{"compound": "titanium(III) nitride", "method": "r2SCAN", "E_form [eV atom⁻¹]": -1.94, "measured": "formation enthalpy = -80 kcal/mol, or -1.73 eV/atom (298 K)"}